Relaxed structures from a DFT study of trisilylamine adsorbed on amorphous HfO2 with 6.7 F per nm²

They can include metastable forms and reference structures, such as a clean host or a free molecule. Learned potentials proposed many of the starting structures, and made any amorphous part.

A slab (F8H15Hf28NO55Si3), relaxed in r2SCAN+rVV10 with the first 49 atoms held:
110
Lattice="11.0452 0 0 -0.3012 10.8186 0 0 0 34" pbc="T T F"
H 3.936 6.808 5
O 4.146 7.473 5.655
H 0.503 1.544 6.021
H 2.618 3.776 6.006
O 1.034 0.885 6.479
O 1.971 3.436 6.627
H 6.892 8.544 6.691
O 1.544 9.102 6.869
O 9.528 8.735 7.066
Hf 3.057 7.979 7.209
H 4.377 10.627 7.22
O 2.018 6.307 7.3
O 4.565 9.685 7.311
O 6.901 8.257 7.61
Hf -0.088 9.996 7.559
O 10.165 4.413 7.75
Hf 2.333 1.742 7.914
O 4.261 1.958 7.916
Hf 1.026 4.792 7.981
H 6.879 6.044 7.958
O 9.872 0.572 8.287
O 6.962 5.309 8.578
O 7.571 2.533 8.751
Hf 8.725 8.243 8.782
O 1.72 0.124 8.932
Hf 5.617 9.168 9.042
O 1.548 3.061 9.13
Hf 8.717 4.309 9.109
O 3.958 7.954 9.117
Hf 5.618 2.347 9.356
O 9.403 6.454 9.389
O 10.53 9.066 9.431
O 5.564 0.263 9.567
Hf 8.797 1.012 9.78
O 7.66 9.826 9.836
O 0.983 5.385 9.872
O 5.046 4.194 9.951
O 6.887 7.56 9.973
O 9.74 2.813 10.215
Hf 6.206 5.764 10.69
O 1.466 8.172 10.661
Hf 0.733 10.249 10.7
Hf -0.152 6.857 10.828
Hf 0.517 3.438 10.92
O 7.726 4.499 10.956
O 4.279 2.079 11.061
O 6.846 1.814 11.203
Hf 3.387 7.977 11.179
O 5.192 9.052 11.168
O 9.943 0.183 11.265
O 0.973 1.494 11.348
O 4.181 6.144 11.362
O 10.295 5.043 11.609
O 2.76 10.184 11.578
Hf 5.182 0.331 11.654
Hf 4.032 3.957 11.822
O 9.401 8.118 11.825
Hf 7.389 8.709 11.753
O 2.044 4.093 12.2
O 6.864 6.837 12.391
Hf 7.39 3.186 12.601
O 6.709 10.456 12.555
O 5.775 4.402 12.659
O 0.401 9.884 12.729
O 0.399 6.856 12.934
Hf 10.729 1.058 12.988
O -0.047 3.139 13.241
O 2.977 8.078 13.234
O 8.793 1.774 13.314
O 4.425 0.119 13.531
O 3.785 2.73 13.547
Hf 10.304 5.127 13.594
Hf 2.223 10.098 13.736
O 8.316 4.727 13.759
Hf 10.118 8.609 13.777
O 6.392 1.911 13.947
O 7.869 8.653 13.936
O 1.545 1.16 14.011
Hf 1.905 3.286 14.143
Hf 7.783 0.267 14.228
Hf 7.494 6.594 14.246
O 3.314 5.146 14.391
Hf 1.91 6.85 14.406
O 9.516 10.525 14.358
O 9.488 6.811 14.629
O 0.853 5.033 14.839
F 5.479 7.1 14.77
Hf 4.634 1.584 14.909
O 0.955 8.602 14.869
F 3.051 10.807 15.631
F 6.267 0.176 15.678
F 5.249 3.497 15.791
Hf 4.643 5.473 15.778
H 8.083 2.08 15.858
H 0.325 2.591 15.944
F 2.907 2.614 15.893
F 6.79 5.551 15.927
F 3.184 7.04 16.055
H 8.053 9.961 16.726
H 1.362 0.594 16.961
H 10.382 9.428 17.118
Si 0.458 1.734 17.168
Si 8.589 2.218 17.261
H 9.069 3.611 17.408
N 9.904 1.119 17.484
F 4.228 5.249 17.615
Si 9.243 10.245 17.59
H 7.457 1.921 18.168
H 0.91 2.64 18.248
H 8.859 9.855 18.968
